[DFT (r2SCAN)] monoclinic SrMnN2 [P21/c]: G = 28 GPa, Young's modulus (Y) = 75 GPa
[DFT (r2SCAN)] α-Ti2O3: G = 97 GPa, Young's modulus (Y) = 255 GPa; vs observed: shear modulus = 94.5 GPa